Calculated properties

We ran r2SCAN+rVV10 on the B2 VTc(110)/orthorhombic Ti3B4(001) interface and found that its work of interfacial separation is 3.98 J m⁻², its shortest distance across the interface is 2.45 Å and its Φ(film) − Φ(substrate) is 0.876 eV.
When the CrB-type TaB(010)/orthorhombic NbB(010) interface, coincidence cell 2 is calculated with r2SCAN+rVV10, the work of interfacial separation is 8.31 J m⁻², the shortest distance across the interface is 2.55 Å and the Φ(film) − Φ(substrate) is 0.272 eV.
When the monoclinic LaTaO4(001)/orthorhombic AlGaN2(100) [wurtzite (11-20)] interface is calculated with r2SCAN+rVV10, the work of interfacial separation is 1.59 J m⁻², the shortest distance across the interface is 1.78 Å and the interface dipole barrier is -0.805 eV.
When the β-BaO2H2(001)/hexagonal PbI2(0001) [4H polytype] interface, coincidence cell 2 is calculated with r2SCAN+rVV10, the work of interfacial separation is 0.202 J m⁻², the shortest distance across the interface is 3.25 Å and the interface dipole barrier is -0.220 eV.
We ran r2SCAN+rVV10 on the cubic TiC(100)/cubic CaS(100) interface (remark: this method failed a lab check: work of separation) and found that its work of interfacial separation is 0.550 J m⁻².
We ran r2SCAN+rVV10 on P61 In2Se3(10-10) on I4/mmm La2O2Te(101) and found that its work of interfacial separation is 0.558 J m⁻², its shortest distance across the interface is 2.84 Å and its interface dipole barrier is 2.30 eV.
When the α-Ti3SiC2(0001)/cubic ThN(100) interface is calculated with r2SCAN+rVV10, the work of interfacial separation is 3.00 J m⁻², the shortest distance across the interface is 3.08 Å and the Φ(film) − Φ(substrate) is 2.70 eV.
We ran r2SCAN+rVV10 on the cubic ScSe(100)/pyrite-type CuS2(100) interface and found that its work of interfacial separation is 2.09 J m⁻², its shortest distance across the interface is 2.38 Å and its Φ(film) − Φ(substrate) is -2.25 eV.
When Fm-3m Pt(111) on Pm-3m LiTl(110), fit 3 is calculated with r2SCAN+rVV10, the work of interfacial separation is 3.15 J m⁻², the shortest distance across the interface is 2.55 Å and the Φ(film) − Φ(substrate) is 2.23 eV.
When the ThLaTe6 bilayer is calculated with r2SCAN+rVV10 (remark: this method failed a lab check: work of separation), the interlayer separation energy is 0.369 J m⁻².
When the monoclinic Bi2Se3O10(110)/hexagonal MoS2(0001) interface is calculated with r2SCAN+rVV10, the work of interfacial separation is 0.198 J m⁻², the shortest distance across the interface is 2.96 Å and the interface dipole barrier is -0.0221 eV.
When the tetragonal Fe2B(101)/hexagonal Zr(10-10) interface is calculated with r2SCAN+rVV10, the work of interfacial separation is 4.28 J m⁻², the shortest distance across the interface is 2.40 Å and the Φ(film) − Φ(substrate) is 0.378 eV.
When the TiSi2(001) (Fddd)/fcc Cu(111) interface, coincidence cell 2 is calculated with r2SCAN+rVV10, the work of interfacial separation is 2.87 J m⁻², the shortest distance across the interface is 2.31 Å and the Φ(film) − Φ(substrate) is -1.15 eV.
We ran r2SCAN+rVV10 on the hexagonal MoC(10-10)/trigonal SrZn2As2(10-11) interface (remark: this method failed a lab check: work of separation) and found that its work of interfacial separation is 1.24 J m⁻².
We ran r2SCAN+rVV10 on the α-Li3N(10-10)/cubic BaSnO3(100) interface and found that its work of interfacial separation is 2.80 J m⁻², its shortest distance across the interface is 1.91 Å and its interface dipole barrier is -1.40 eV.
When the tetragonal Co2B(110)/cubic TiC(100) interface is calculated with r2SCAN+rVV10, the work of interfacial separation is 3.71 J m⁻², the shortest distance across the interface is 1.97 Å and the Φ(film) − Φ(substrate) is 0.0609 eV.
We ran r2SCAN+rVV10 on P63mc AlN(11-20) on C2/c GdNbO4(010) and found that its work of interfacial separation is 2.56 J m⁻², its shortest distance across the interface is 1.80 Å and its interface dipole barrier is -0.255 eV.
We ran r2SCAN+rVV10 on the ferroelectric orthorhombic ZrO2(100)/rock-salt KI(100) interface and found that its work of interfacial separation is 0.404 J m⁻², its shortest distance across the interface is 2.89 Å and its interface dipole barrier is 1.15 eV.
We ran r2SCAN+rVV10 on the β-Ta2N(10-10)/orthorhombic GeAsSe(001) interface (remark: this method failed a lab check: work of separation) and found that its work of interfacial separation is 2.15 J m⁻².
We ran r2SCAN+rVV10 on I4/mmm In(001) on Fm-3m ZrB12(100) and found that its work of interfacial separation is 2.09 J m⁻², its shortest distance across the interface is 2.36 Å and its Φ(film) − Φ(substrate) is -0.846 eV.
We ran r2SCAN+rVV10 on the C49 ZrSi2(021)/orthorhombic ScGe(010) interface and found that its work of interfacial separation is 1.93 J m⁻², its shortest distance across the interface is 2.45 Å and its Φ(film) − Φ(substrate) is 2.00 eV.
We ran r2SCAN+rVV10 on the cubic ZrC(100)/hexagonal NbSi2(0001) interface, coincidence cell 2 and found that its work of interfacial separation is 2.49 J m⁻², its shortest distance across the interface is 1.93 Å and its Φ(film) − Φ(substrate) is 0.0130 eV.
When the fcc Al(100)/cubic Sc3InN(100) interface is calculated with r2SCAN+rVV10, the work of interfacial separation is 2.28 J m⁻², the shortest distance across the interface is 2.05 Å and the Φ(film) − Φ(substrate) is 0.993 eV.
When P6/mmm ZrB2(10-11) on P63/mcm Nb5N6(0001) is calculated with r2SCAN+rVV10, the work of interfacial separation is 2.82 J m⁻², the shortest distance across the interface is 2.18 Å and the Φ(film) − Φ(substrate) is 0.614 eV.